Calculated properties

r2SCAN meta-GGA predicts that the Heusler MnNi₂Sb(110) surface (Fm3̄m) (t_film = 4.2 Å) (remark: doubtful: it includes the strain energy of another functional's geometry) has a surface energy of 0.99 J/m².

PW91 predicts that the tetragonal CdZnO₂(110) surface (P4/mmm) (t_film = 4.5 Å) has a surface energy of 0.64 J/m².